DFT results

Q: What does PBEsol+DMFT give for AgNi₃ in I4/mmm?
A: The largest long-lived d-shell local moment in the paramagnetic state is 0.395 μ_B, the maximum short-time (τ = 0) d-shell moment is 1.019 μ_B and the mass enhancement m*/m is 2.725.

Q: What does PBEsol+DMFT give for NbMoInC in P-3m1?
A: The largest long-lived d-shell local moment in the paramagnetic state is 0.102 μ_B, the maximum short-time (τ = 0) d-shell moment is 1.755 μ_B and the mass enhancement m*/m is 1.092.

Q: What does PBEsol+DMFT give for CrRbSe₂ in R3̄m?
A: The largest long-lived d-shell local moment in the paramagnetic state is 3.234 μ_B and the maximum short-time (τ = 0) d-shell moment is 3.429 μ_B.

Q: What does PBEsol+DMFT give for CuMg₇O₈ in R3̄m (under 15 GPa pressure)?
A: The largest long-lived d-shell local moment in the paramagnetic state is 0.918 μ_B and the maximum short-time (τ = 0) d-shell moment is 0.958 μ_B.

Q: What does PBEsol+DMFT give for WRh₂MnO₈ in Cmmm (-3.6% biaxial (100) strain at constant perpendicular cell length)?
A: The largest long-lived d-shell local moment in the paramagnetic state is 2.925 μ_B and the maximum short-time (τ = 0) d-shell moment is 3.111 μ_B.

Q: What does PBEsol+DMFT give for Ru3Ni in P4/mmm?
A: The largest long-lived d-shell local moment in the paramagnetic state is 0.187 μ_B, the maximum short-time (τ = 0) d-shell moment is 1.594 μ_B and the mass enhancement m*/m is 1.341.

Task: estimate the PBEsol+DMFT result for PtNbS₄ in P2/m.
Answer: largest long-lived d-shell local moment in the paramagnetic state 0.349 μ_B, maximum short-time (τ = 0) d-shell moment 1.682 μ_B and mass enhancement m*/m 1.216

Task: estimate the PBEsol+DMFT result for PdNi₅Ge₃ in Amm2.
Answer: largest long-lived d-shell local moment in the paramagnetic state 0.034 μ_B, maximum short-time (τ = 0) d-shell moment 0.978 μ_B and mass enhancement m*/m 1.237

Q: What does PBEsol+DMFT give for MnCuPt6 in I4/mmm?
A: The largest long-lived d-shell local moment in the paramagnetic state is 3.893 μ_B and the maximum short-time (τ = 0) d-shell moment is 4.009 μ_B.

Q: What does PBEsol+DMFT give for Hf4TiMo in Amm2?
A: The largest long-lived d-shell local moment in the paramagnetic state is 0.279 μ_B, the maximum short-time (τ = 0) d-shell moment is 1.698 μ_B and the mass enhancement m*/m is 1.101.

Q: What does PBEsol+DMFT give for MgAgCu₄Co₂ in Pmm2?
A: The largest long-lived d-shell local moment in the paramagnetic state is 1.294 μ_B, the maximum short-time (τ = 0) d-shell moment is 1.694 μ_B and the mass enhancement m*/m is 3.189.

Q: What does PBEsol+DMFT give for CrZn₂S₄ in I4̄2m?
A: The largest long-lived d-shell local moment in the paramagnetic state is 2.067 μ_B and the maximum short-time (τ = 0) d-shell moment is 2.526 μ_B.